Simulation summary

formula & space group & case & theory & result \\
\hline
ordered MoS$_{0.25}$Se$_{1.75}$ & Cm, No. 8 & +2.4% biaxial strain in the (100) plane & PBE+D3(BJ) & cell length a 25.74 angstrom; b-axis lattice constant 3.340 angstrom; cell length c 5.782 angstrom; mass per unit volume 6.640 g/cm^3; average distance from each atom to its closest neighbor 2.511 angstrom; distance from molybdenum to the closest atom in its first coordination shell 2.419 angstrom \\
LaFe$_{9}$Ga$_{4}$C & I4/mcm, No. 140 & - & PBE & cell length a 8.354 angstrom; cell length c 11.63 angstrom \\